Calculated properties

## CaCdCl2F2 (P2/m, monoclinic)
OFR2 results
remark: doubtful: it includes the strain energy of another functional's geometry
enthalpy of mixing ΔH_mix from the R-3m end members CdFCl and CaFCl: -4.795 meV/atom